Simulation summary

BeICl [I212121] by HSE06 -> computed least direct gap 5.48 eV